Simulation summary

Formula & Case & Method & Remark & Result \\
\hline
polar dissociation of an isolated CH$_{2}$Br molecule to CHBr⁺ and H⁻ by electron impact & - & PBE0-D3(BJ)//ωB97X-D3(BJ) & not checked against measurements & thermochemical onset at 0 K 12.76 eV \\
monoclinic ZrO$_{2}$(-111), hydroxylated (4.5 bridging OH per nm²) & reaction O-H* + Hf(NMe2)4 → O-Hf(NMe2)3* + HNMe2 (Hf(NMe2)4 = tetrakis(dimethylamido)hafnium) at a full inhibitor layer of aniline (bound by aniline + OH* → C6H6N* + H2O; 2.3 per nm²), less one molecule per cell,, 1.33 nm² cell, gas at 10 Pa & transition-state theory on rev-vdW-DF2//r2SCAN+rVV10 & not checked against measurements; other bonds change too; with estimated vibrations & base-10 logarithm of the per-site net rate in s⁻¹ at 150 °C, assuming no competing reactions 4.1; base-10 logarithm of the per-site net rate in s⁻¹ at 250 °C, assuming no competing reactions 4.1; base-10 logarithm of the per-site net rate in s⁻¹ at 350 °C, assuming no competing reactions 3.4 \\